Calculated properties

At the WC level, Ti₂PtNiCu₂Al₂ [P4̄m2] (remark: doubtful: the average over energy may be far from the value at the Fermi level itself, and can even change the other way) shows a near-Fermi-level density of states (DOS, window half-width ≈ 0.2 eV) of 0.475 states/eV per atom. At the TM level, HfW2TiSi4 [Pm] shows a near-Fermi-level density of states (DOS, window half-width ≈ 0.2 eV) of 0.321 states/eV per atom. According to r2SCAN+SOC, Ta₄Nb₄MnFe [Cmmm] (under uniaxial strain of +1.6% in the [010] direction) has a near-Fermi-level density of states (DOS, window half-width ≈ 0.2 eV) of 0.687 states/eV per atom and a stress along the uniaxial loading direction (positive for tension) of 3.591 GPa. According to rSCAN, Au2ZnGe [Fm-3m] has a near-Fermi-level density of states (DOS, window half-width ≈ 0.2 eV) of 0.428 states/eV per atom and an average Fermi velocity of 9.431 10⁵ m/s.